Calculations on Nb2MoB [Cmcm] with r²SCAN yield a density of 8.58 g/cm³, an energy above competing phases of 49 meV/atom and a states at Fermi level of 0.46 per eV per atom.